DFT results

## monoclinic MgWO₄(001) surface, 9.9 Å thick film
PBE0@PBE results
ionization potential (IP): 8.78 eV

## Cu5 O1 Se2 (No. 11)
DFT (LDA) results
near-Fermi-level density of states (DOS, window half-width ≈ 0.4 eV): 0.383 states/eV per atom

## HfTiRu6C (F-43m)
TPSS results
near-Fermi-level density of states (DOS, window half-width ≈ 0.4 eV): 0.978 states/eV per atom

## GeCu2O4 (C2/c), F substituting for O, 1 in 16
DFT (LDA) results
remark: doubtful
total magnetic moment per cell: 0.000 μ_B
maximum site-projected spin moment: 0.000 μ_B

## Fe1 Pd1 Rh1 Zn1 (No. 216), aluminum replacing iron, 1 out of 8
SevenNet-0 (machine-learned potential) results
substitution energy E_sub: -1.92 eV

## Ga1 Ge1 Ir2 La1(100) surface (No. 129), 8.4 Å thick film
r2SCAN+D3(BJ) results
near-Fermi-level density of states (DOS, window half-width ≈ 0.2 eV): 0.528 states/eV per atom

## Al6 Cu2 Ru1(101̄1) surface (No. 164), 9.9 Å thick film
DFT-r2SCAN results
E_surf: 1.63 J/m^2

## Ba3 Cu1 In1 (No. 12), neutral copper vacancy, calculated in a cell of 30 atoms
DFT-PBEsol results
near-Fermi-level density of states (DOS, window half-width ≈ 0.4 eV): 1.072 states/eV per atom

## Ag1 Al5 Ti4 (No. 123)
r2SCAN+D3(BJ) results
calculated band-gap energy: 0.00 eV

## Cu2 Pd1 Y3 (No. 123)
SCAN+rVV10 results
remark: doubtful: it includes the strain energy of another functional's geometry
formation enthalpy: -0.53 eV atom⁻¹

## Nb3 V8 Zr1 (No. 156), tantalum replacing vanadium (site 2 of 4), 1 out of 24
SevenNet-0 (machine-learned potential) results
substitution energy E_sub: 0.30 eV

## Br1 Cl3 Cs2 I2 Sn1 (No. 42)
DFT-HSE06 results
formation enthalpy: -1.40 eV atom⁻¹

## Al1 As2 In2 P1 (No. 1), neutral arsenic self-interstitial, 24-atom host supercell, chemical potentials taken from the elemental phases
DFT-HSE06 results
remark: doubtful: it includes the strain energy of another functional's geometry
defect formation energy: 3.54 eV

## Fe1 Mg4 Nb4 Ni4 Ru3 (No. 215)
DFT-PBEsol results
formation enthalpy: -0.12 eV atom⁻¹

## Bi2 In1 Ti5(101) surface (No. 140), 12.0 Å thick film
DFT-HSE06 results
calculated band-gap energy: 0.00 eV

## epsilon-InSe (No. 187), chromium replacing indium (site 1 of 2), 25% Cr-doped
PBEsol+SOC results
remark: doubtful: the moment doesn't fit the electron count, so bands are partly filled on this k-mesh
total magnetic moment per cell: 3.243 μ_B
maximum site-projected spin moment: 3.139 μ_B
largest single-atom μ_orb (magnitude): 0.013 μ_B